Simulation summary

[HISS] C_O + F near the interface of amorphous HfO₂ on amorphous InGaZnO₄, 3.1 Å into the amorphous InGaZnO4 from interface 1 (remark: one site in one model; includes a wider rearrangement of the stack; an unsure charge correction; not checked against measurements): passivation reaction energy (negative if exothermic) exchanging atoms with F2 molecules (Fermi level at mid-gap of amorphous InGaZnO4) = -2.28 eV, passivation reaction energy (negative if exothermic) from HF, releasing 1/2 H2 (Fermi level at mid-gap of amorphous InGaZnO4) = 0.76 eV
[LAK on r2SCAN geometries] amorphous gallium-zinc oxide (1:5 Ga:Zn), Zn atom (neighbours O at 1.93, 1.95, 1.97 and 2.07 Å; nearest metal Zn at 2.71 Å; 3.67 Å from the defect) at an O vacancy holding one H (charge 0; as H on metal; the missing O was bonded to 4 Zn; nearest metals Zn at 1.8 Å, Zn at 1.9 Å, Zn at 2.1 Å, Zn at 2.4 Å and Zn at 3.6 Å) (remark: not checked against measurements; a learned potential made the glass; the isotropic part lacks core polarization; this form is never the stable one in HSE06): isotropic ⁶⁷Zn hyperfine coupling = 12.5 MHz, principal ⁶⁷Zn hyperfine value (smallest in size) = 12.0 MHz, principal ⁶⁷Zn hyperfine value (middle in size) = 12.3 MHz, principal ⁶⁷Zn hyperfine value (largest in size) = 13.3 MHz
[RPBE//rev-vdW-DF2] reaction iPr-dad* → 2 CH3CH(CH3)NCH* on Al-terminated NiAl(100), iPr-dad: 1,4-diisopropyl-1,4-diazabutadiene: activation barrier from the adsorbed reactant = 0.72 eV, energy of the transition state relative to the gas-phase reactant = -1.36 eV
[r²SCAN] MgO (Fm-3m), Au on Mg's site, charge -1: Bader charge of O (mean over 6 atoms 2.3 Å from the defect's centre) = -1.56 e, Bader charge of Mg (mean over 9 atoms 3.0 Å from the defect's centre) = 1.67 e, Bader charge of Mg (mean over 4 atoms 4.3 Å from the defect's centre) = 1.66 e
[PBEsol + Landauer transport] Si at the Σ9 (221)[1-10] symmetric tilt grain boundary in bcc W, substituting for W, 1.11 solute atoms per nm² (remark: the same calculation in r2SCAN missed its lab check on pure metals' clean boundaries; may not be converged): specific resistance added to the clean boundary's = 0.1 fΩ m², specific resistance = 1.78 fΩ m², mean electron reflection probability = 62.0 %, Landauer conductance per area = 0.3487 ×10¹⁵ S/m²
[r2SCAN + Landauer transport] Si at the Σ11 STGB (boundary plane (332), tilt axis [1-10]) in fcc Cu, substituting for Cu, 0.83 solute atoms per nm² (remark: this method missed its lab check on pure metals' clean boundaries; may not be converged): specific resistance added to the clean boundary's = 0.020 fΩ m², specific resistance = 0.202 fΩ m², mean electron reflection probability = 18.5 %, Landauer conductance per area = 0.9140 ×10¹⁵ S/m²
[HSE] alpha-quartz silicon(IV) oxide, pair made of Si-site Mg and Si-site Hf (Mg(Si)–Hf(Si)), in its lowest form at each charge (remark: the supercell may bias an open shell's anisotropy; depends on the cell's size; not checked against measurements): lowest principal value of the elastic dipole (positive if it expands the crystal) (charge -1, Fermi level at the valence band top) = -8.9 eV, middle principal value of the elastic dipole (positive if it expands the crystal) (charge -1, Fermi level at the valence band top) = 6.7 eV, highest principal value of the elastic dipole (positive if it expands the crystal) (charge -1, Fermi level at the valence band top) = 20.1 eV
[r²SCAN] Si (Fd-3m), interstitial K at the perfect screw dislocation, Burgers vector 1/2⟨110⟩, line along ⟨110⟩, core structure: glide set, reconstructed with a double period, one defect per 15.4 Å of line (remark: this method missed its lab check; the core shifts or is rebuilt, so it depends on the defects' spacing): binding energy to the dislocation (positive if they attract, Fermi level 0.21 eV above the valence band) = 4.93 eV, binding energy to the dislocation (positive if they attract, Fermi level 0.57 eV above the valence band) = 4.92 eV
[r2SCAN on r2SCAN+rVV10 geometries] hydroxylated wurtzite ZnO(0001) surface with 5.6 OH per nm² in bridge sites, C atom (bonded to 2 H and C, and to O of the surface) of intact adsorbed C2H4, coverage 0.92 per nm² (remark: the slab has an unscreened polarization field; a bond of the surface opens): Bader charge of C (ground state) = 0.49 e, Bader charge of C (with the core hole, counting its charge) = -0.59 e, adsorbate's gain of Bader electrons with the core hole (which overstates the charge transfer) = 0.68
[HSE] a Ge dangling bond (backed by three Ge) near the interface of SiO2 on Ge(001), 0.7 Å into the Ge from interface 1 (remark: one site in one model; one charge is only metastable; this method failed its lab check on Si and SiC): vertical level above valence band of Ge (charge +1 to 0) = -0.07 eV, relaxation energy after the vertical transition (charge +1 to 0) = 0.36 eV, mass-weighted displacement ΔQ between the charge states (+1/0) = 4.5 amu^½ Å
[ωB97X-D3(BJ)] gas-phase ligand transfer Ir(hfacac)(CO)₂ + AlCl₃ -> IrCl(CO)₂ + Al(hfacac)Cl₂, hfac: hexafluoroacetylacetonate: reaction entropy at 298 K and 1 bar = 20.3 J/(mol K), zero-point contribution to the reaction enthalpy = -0.6 kJ/mol
[rev-vdW-DF2] reaction Ru(acac)3(g) + 2 Al(CH3)3(g) → RuAl(s) + Al(acac)(CH3)2(g) + 5/2 CHCCCH(g) + 4 CO(g) + 21/2 H2(g), acac: acetylacetonate (remark: this method missed its lab check, putting depositions too far uphill): electronic reaction energy = 15.47 eV, reaction free energy with each gas at 1 bar (200 °C) = 3.45 eV, reaction free energy with each gas at 1 bar (300 °C) = 1.45 eV, reaction free energy with each gas at 1 bar (400 °C) = -0.58 eV
[PBEsol on rescaled r2SCAN geometries] additional F atom in a-Al₆₀Ti₄₀, in one cell, at the highest saddle of the easiest endless path, with nearby atoms Al 2.01, Al 2.04, Ti 2.06, Ti 2.26, Ti 2.30 Å away, without zero-point energy (remark: not checked against measurements; the chain of hops may not join up in DFT; for H in metallic glasses such barriers are mostly above the measured ones; a learned potential made the glass): activation energy of permeation (per atom, from F2 gas) = -1.91 eV, activation energy of diffusion = 1.59 eV
[HSE] 4H-SiC (P63mc), interstitial Rh, 4H polytype, charge +1, spin 1, about C3v symmetry, nucleus: Si with 4 C at 1.88 to 1.89 Å, 3.78 Å from the atom with the most spin, mean of 3 alike (remark: the ground state is unsure): net spin on the atom (in its Voronoi cell) = 0.018 electrons, net s spin on the atom (in its PAW sphere) = 0.003 electrons, net p spin on the atom (in its PAW sphere) = 0.004 electrons, net d spin on the atom (in its PAW sphere) = 0.004 electrons
[r²SCAN] an extra Ge atom in amorphous Ni55W45, relaxed from the largest voids, mean over sites (remark: a learned potential made the glass): Bader charge of Ge (at the easiest hop's saddle) = -0.17 e, Bader volume of Ge (at the easiest hop's saddle) = 13.3 Å³, magnetic moment of Ge (at the easiest hop's saddle) = 0 μB, distance from Ge to its nearest atom (at the easiest hop's saddle) = 2.23 Å
[HSE06+D3(BJ)//r2SCAN+rVV10] iron cluster (n = 2) on a monolayer WS₂ support, lowest form found, unreacted with the surface (remark: the same calculation in r2SCAN+rVV10 missed its lab check; rests on an intact structure that is metastable against reacting with the surface): binding energy per atom against isolated adatoms (positive if bound) = 0.38 eV, energy to detach one atom as an isolated adatom = 0.76 eV, binding energy per atom against free atoms (positive if bound) = 1.16 eV